Simulation summary

Formula; Space group; Theory; Result
Ag7V18O48; P1; r²SCAN+U; volume magnetization μ_0M 0.013 T
NaAg2F4; I4_1/amd; DFT-r2SCAN; "volume magnetization μ_0M 0.11 T; spin polarisation at the Fermi level -100 %"
CoNi2Cu; R3m; DFT-r2SCAN; "volume magnetization μ_0M 0.87 T; spin polarisation at the Fermi level -64 %"
Rb2MnU3O11; R-3c; r²SCAN+U; volume magnetization μ_0M 0.23 T
CsCd2MnI8; P-1; r²SCAN+U+rVV10; volume magnetization μ_0M 0.095 T
CoRh3Al4; P4/mmm; DFT-r2SCAN; "volume magnetization μ_0M 0.058 T; spin polarisation at the Fermi level 24 %"
BaEuAg2; Pmn21; DFT-r2SCAN; "volume magnetization μ_0M 0.67 T; spin polarisation at the Fermi level 15 %"
K2CrNpSe4; P2/m; r²SCAN+rVV10; "volume magnetization μ_0M 0.38 T; spin polarisation at the Fermi level 100 %"
Co13Ni3; Amm2; DFT-r2SCAN; "volume magnetization μ_0M 1.74 T; spin polarisation at the Fermi level -65 %"
Rh3Pt12Zn; P4/mmm; DFT-r2SCAN; "volume magnetization μ_0M 0.26 T; spin polarisation at the Fermi level 0.0 %"
Sr5Rh; Pnma; DFT-r2SCAN; "volume magnetization μ_0M 0.010 T; spin polarisation at the Fermi level 1 %"
BaNi2Cu; R3m; DFT-r2SCAN; "volume magnetization μ_0M 0.084 T; spin polarisation at the Fermi level -22 %"
MnTi4S8; C2/m; DFT-r2SCAN; "volume magnetization μ_0M 0.044 T; spin polarisation at the Fermi level -24 %"
Pu(SO4)2; R3; r²SCAN+U; volume magnetization μ_0M 0.26 T
PaPuO4; I4_1/amd; DFT-r2SCAN; volume magnetization μ_0M 0.72 T
MgMnTiS4; Imma; DFT-r2SCAN; "volume magnetization μ_0M 0.42 T; spin polarisation at the Fermi level 100 %"
In6SbO12; R-3; DFT-r2SCAN; "volume magnetization μ_0M 0.050 T; spin polarisation at the Fermi level -96 %"
TlCu2MnS4; I-42m; DFT-r2SCAN; "volume magnetization μ_0M 0.28 T; spin polarisation at the Fermi level 100 %"
La2Co3; Fdd2; DFT-r2SCAN; "volume magnetization μ_0M 0.35 T; spin polarisation at the Fermi level 40 %"
FeIrS4; P2_1/c; DFT-r2SCAN; "volume magnetization μ_0M 0.058 T; spin polarisation at the Fermi level 55 %"
Sc8Ni3; C2/m; DFT-r2SCAN; "volume magnetization μ_0M 0.029 T; spin polarisation at the Fermi level 21 %"
ordered Co3Ge0.5Si0.5; P4/mmm; DFT-r2SCAN; "volume magnetization μ_0M 1.18 T; spin polarisation at the Fermi level -29 %"
Ti5VPd4; P4/mmm; DFT-r2SCAN; "volume magnetization μ_0M 0.080 T; spin polarisation at the Fermi level 5 %"
CuGaCrSe4; P4122; DFT-r2SCAN; "volume magnetization μ_0M 0.20 T; spin polarisation at the Fermi level 36 %"